## homogeneous gas-phase protolytic reaction between CrO₂Cl₂ and N₂H₄ producing CrO₂(NH₂NH)Cl and HCl
transition-state theory with Eckart tunneling on CCSD(T)//ωB97X-D3(BJ) results
remark: the same calculation in ωB97M-V missed its lab check on rates; its basis overbinds saddles with such heavy atoms, so the barrier is probably too low
log10 k at 100 °C (high-pressure limit, k in cm³ molecule⁻¹ s⁻¹): -17.1
log10 k at 200 °C (high-pressure limit, k in cm³ molecule⁻¹ s⁻¹): -16.6
log10 k at 300 °C (high-pressure limit, k in cm³ molecule⁻¹ s⁻¹): -16.3
log10 k at 400 °C (high-pressure limit, k in cm³ molecule⁻¹ s⁻¹): -16.1